[r2SCAN] triclinic SnInCuTe3Se (P1, #1): formation energy = -0.3 eV per atom
[HSE06] GaAlNAs (P-4m2): elastic constant C33 = 158.8 GPa, elastic constant C44 = 81.16 GPa, isotropic Poisson ratio (VRH) = 0.269, Vickers hardness HV from an empirical formula = 9.494 GPa, polycrystalline longitudinal sound velocity = 6.436 km/s, isotropic aggregate VS = 3.617 km/s
[HISS] tetragonal Al6P2As3Sb (P-4m2, #115): volume per atom = 23 A^3/atom
[PET-OMAD-S (machine-learned potential)] orthorhombic ordered Cs0.2Rb0.8I0.8Cl0.2 (Immm, #71): formation energy = -1.7 eV per atom